compound; symmetry; method; result
Mg4InSn4; I4/m; r²SCAN; "tin 5p occupation number per atom 3.0; tin 5p band centre (filled states only, Fermi level at zero) -2.82 eV"
WCoPt2; I4/mmm; r²SCAN; "tungsten 5d occupation number per atom 5.0; tungsten 5d band centre (filled states only, Fermi level at zero) -3.61 eV; cobalt 3d occupation number per atom 7.7; cobalt 3d band centre (filled states only, Fermi level at zero) -2.61 eV; platinum 5d occupation number per atom 8.8; platinum 5d band centre (filled states only, Fermi level at zero) -4.70 eV"
LiBi2Cl7; P-1; r2SCAN+rVV10; "bismuth 6s occupation number per atom 2.0; DOS-weighted average of E − E_VBM over occupied Bi 6s states -8.84 eV; bismuth 6p occupation number per atom 1.8; chlorine 3p occupation number per atom 5.5; DOS-weighted average of E − E_VBM over occupied Cl 3p states -1.63 eV"
Pd2CuZn6; P6/mmm; r²SCAN; "palladium 4d occupation number per atom 9.5; palladium 4d band centre (filled states only, Fermi level at zero) -3.32 eV; copper 3d occupation number per atom 9.8; copper 3d band centre (filled states only, Fermi level at zero) -3.28 eV; zinc 3d occupation number per atom 10; zinc 3d band centre (filled states only, Fermi level at zero) -7.87 eV"
AgFe(SeO3)2; Pna2_1; r2SCAN+U; "silver 4d occupation number per atom 9.9; DOS-weighted average of E − E_VBM over occupied Ag 4d states -1.52 eV; iron 3d occupation number per atom 5.6; DOS-weighted average of E − E_VBM over occupied Fe 3d states -6.27 eV; selenium 4p occupation number per atom 2.1; DOS-weighted average of E − E_VBM over occupied Se 4p states -5.45 eV"
CsCoHfS3; P2_1/m; r²SCAN; "cesium 5p occupation number per atom 6.0; DOS-weighted average of E − E_VBM over occupied Cs 5p states -9.40 eV; cobalt 3d occupation number per atom 7.7; DOS-weighted average of E − E_VBM over occupied Co 3d states -2.19 eV; hafnium 5d occupation number per atom 2.7; sulfur 3p occupation number per atom 4.8"
CsOH·3H2O; P2_1/c; r2SCAN+rVV10; "cesium 5p occupation number per atom 6.0; DOS-weighted average of E − E_VBM over occupied Cs 5p states -6.17 eV; oxygen 2p occupation number per atom 5.1; DOS-weighted average of E − E_VBM over occupied O 2p states -2.61 eV; hydrogen 1s occupation number per atom 0.4; DOS-weighted average of E − E_VBM over occupied H 1s states -5.99 eV"
SrPtSn2Ge; I4mm; r²SCAN; "platinum 5d occupation number per atom 9.1; platinum 5d band centre (filled states only, Fermi level at zero) -3.93 eV; tin 5s occupation number per atom 1.5; tin 5s band centre (filled states only, Fermi level at zero) -7.35 eV; tin 5p occupation number per atom 2.7; tin 5p band centre (filled states only, Fermi level at zero) -3.50 eV"
Mg7Ga5; C2/m; r²SCAN; "gallium 4s occupation number per atom 1.5; gallium 4s band centre (filled states only, Fermi level at zero) -5.79 eV; gallium 4p occupation number per atom 2.8; gallium 4p band centre (filled states only, Fermi level at zero) -3.10 eV"
natrochalcite-type RbCu2H3Se2O10; -; r2SCAN+U; "rubidium 4p occupation number per atom 6.0; DOS-weighted average of E − E_VBM over occupied Rb 4p states -7.93 eV; copper 3d occupation number per atom 9.2; DOS-weighted average of E − E_VBM over occupied Cu 3d states -3.22 eV; hydrogen 1s occupation number per atom 0.3; DOS-weighted average of E − E_VBM over occupied H 1s states -6.99 eV"
Hf2VGe2; P4/mbm; r²SCAN; "germanium 4p occupation number per atom 3.0; germanium 4p band centre (filled states only, Fermi level at zero) -3.70 eV"
AgVO(AsO4); C2/c; r2SCAN+U; "arsenic 4p occupation number per atom 1.2; DOS-weighted average of E − E_VBM over occupied As 4p states -6.15 eV; oxygen 2p occupation number per atom 4.9; DOS-weighted average of E − E_VBM over occupied O 2p states -3.87 eV"
Ag8BSe6; Pmn2_1; r²SCAN; "silver 4d occupation number per atom 9.8; silver 4d band centre (filled states only, Fermi level at zero) -3.72 eV; boron 2p occupation number per atom 2.3; selenium 4p occupation number per atom 4.7; selenium 4p band centre (filled states only, Fermi level at zero) -2.97 eV"
Ag2Cr2O7; C2/m; r²SCAN; "silver 4d occupation number per atom 9.7; DOS-weighted average of E − E_VBM over occupied Ag 4d states -1.75 eV; chromium 3d occupation number per atom 3.9; DOS-weighted average of E − E_VBM over occupied Cr 3d states -4.84 eV; oxygen 2p occupation number per atom 4.7; DOS-weighted average of E − E_VBM over occupied O 2p states -3.72 eV"
V7S8; C2; r²SCAN; "vanadium 3d occupation number per atom 3.8; vanadium 3d band centre (filled states only, Fermi level at zero) -1.78 eV; sulfur 3p occupation number per atom 4.8; sulfur 3p band centre (filled states only, Fermi level at zero) -4.23 eV"
Sr2La4Mg2RuO12; P4/nmm; r²SCAN; "lanthanum 5d occupation number per atom 1.2; lanthanum 5d band centre (filled states only, Fermi level at zero) -3.07 eV; lanthanum 4f occupation number per atom 0.2; lanthanum 4f band centre (filled states only, Fermi level at zero) -2.29 eV; ruthenium 4d occupation number per atom 5.9; ruthenium 4d band centre (filled states only, Fermi level at zero) -4.00 eV"
RaAu2O4; I4_1/a; r²SCAN; "gold 5d occupation number per atom 8.8; DOS-weighted average of E − E_VBM over occupied Au 5d states -4.02 eV; oxygen 2p occupation number per atom 5.0; DOS-weighted average of E − E_VBM over occupied O 2p states -2.96 eV"
SrHAsO4·H2O; Pbca; r²SCAN; "hydrogen 1s occupation number per atom 0.4; DOS-weighted average of E − E_VBM over occupied H 1s states -6.23 eV; arsenic 4s occupation number per atom 0.5; DOS-weighted average of E − E_VBM over occupied As 4s states -7.89 eV; arsenic 4p occupation number per atom 1.2; DOS-weighted average of E − E_VBM over occupied As 4p states -3.98 eV"
NaAg5F8; C2; r²SCAN; "silver 4d occupation number per atom 9.7; DOS-weighted average of E − E_VBM over occupied Ag 4d states -1.64 eV; fluorine 2p occupation number per atom 5.7; DOS-weighted average of E − E_VBM over occupied F 2p states -3.59 eV"
LaRh2Zn2B; P4/mmm; r²SCAN; "lanthanum 5d occupation number per atom 2.4; lanthanum 5d band centre (filled states only, Fermi level at zero) -2.53 eV; lanthanum 4f occupation number per atom 0.2; lanthanum 4f band centre (filled states only, Fermi level at zero) -1.83 eV; rhodium 4d occupation number per atom 8.4; rhodium 4d band centre (filled states only, Fermi level at zero) -3.12 eV"
Mg2Rh3Bi; P-3m1; r²SCAN; "rhodium 4d occupation number per atom 8.7; rhodium 4d band centre (filled states only, Fermi level at zero) -2.65 eV; bismuth 6s occupation number per atom 1.6; bismuth 6s band centre (filled states only, Fermi level at zero) -12.51 eV; bismuth 6p occupation number per atom 3.4; bismuth 6p band centre (filled states only, Fermi level at zero) -4.93 eV"
monoclinic Ni4B3; -; r²SCAN; "nickel 3d occupation number per atom 8.8; nickel 3d band centre (filled states only, Fermi level at zero) -2.61 eV; boron 2p occupation number per atom 2.7; boron 2p band centre (filled states only, Fermi level at zero) -5.73 eV"
Cs3NpPu3Te8; R-3m; r2SCAN+rVV10; "plutonium 5f occupation number per atom 5.3; DOS-weighted average of E − E_VBM over occupied Pu 5f states -0.76 eV; tellurium 5s occupation number per atom 1.7; DOS-weighted average of E − E_VBM over occupied Te 5s states -10.39 eV; tellurium 5p occupation number per atom 4.5; DOS-weighted average of E − E_VBM over occupied Te 5p states -1.89 eV"
BaNiGe; P213; r²SCAN; "barium 5p occupation number per atom 6.0; barium 5p band centre (filled states only, Fermi level at zero) -13.61 eV; nickel 3d occupation number per atom 9.0; nickel 3d band centre (filled states only, Fermi level at zero) -1.68 eV; germanium 4s occupation number per atom 1.6; germanium 4s band centre (filled states only, Fermi level at zero) -8.38 eV"
Pd4Te3Se2; C2/m; r²SCAN; "selenium 4p occupation number per atom 4.5; selenium 4p band centre (filled states only, Fermi level at zero) -3.53 eV"
CaLaRh2Al4; Amm2; r²SCAN; "aluminum 3p occupation number per atom 2.2; aluminum 3p band centre (filled states only, Fermi level at zero) -2.76 eV"
Y2PdTe; Cmcm; r2SCAN+rVV10; "tellurium 5p occupation number per atom 4.5; tellurium 5p band centre (filled states only, Fermi level at zero) -4.00 eV"
CePt3Si; P4mm; r²SCAN; "cerium 5d occupation number per atom 2.1; cerium 5d band centre (filled states only, Fermi level at zero) -3.43 eV; cerium 4f occupation number per atom 1.2; cerium 4f band centre (filled states only, Fermi level at zero) -0.50 eV; platinum 5d occupation number per atom 9.0; platinum 5d band centre (filled states only, Fermi level at zero) -3.86 eV"
C24H28B2CaN16O2; P-1; r2SCAN+rVV10; "boron 2p occupation number per atom 1.5; DOS-weighted average of E − E_VBM over occupied B 2p states -6.70 eV; carbon 2p occupation number per atom 2.7; DOS-weighted average of E − E_VBM over occupied C 2p states -4.78 eV; oxygen 2p occupation number per atom 5.1; DOS-weighted average of E − E_VBM over occupied O 2p states -3.61 eV"
C8H8Cl3N3O4S2; P-1; r2SCAN+rVV10; "carbon 2p occupation number per atom 2.7; DOS-weighted average of E − E_VBM over occupied C 2p states -5.68 eV; hydrogen 1s occupation number per atom 0.6; DOS-weighted average of E − E_VBM over occupied H 1s states -7.13 eV; oxygen 2p occupation number per atom 4.8; DOS-weighted average of E − E_VBM over occupied O 2p states -3.84 eV"
MgPd2Si; Pnma; r²SCAN; "palladium 4d occupation number per atom 9.4; palladium 4d band centre (filled states only, Fermi level at zero) -3.70 eV; silicon 3p occupation number per atom 3.2; silicon 3p band centre (filled states only, Fermi level at zero) -4.03 eV"
Y5Ga2As; I4/mcm; r²SCAN; "yttrium 4d occupation number per atom 2.0; yttrium 4d band centre (filled states only, Fermi level at zero) -1.81 eV; gallium 4s occupation number per atom 1.2; gallium 4s band centre (filled states only, Fermi level at zero) -6.39 eV; gallium 4p occupation number per atom 2.5; gallium 4p band centre (filled states only, Fermi level at zero) -1.75 eV"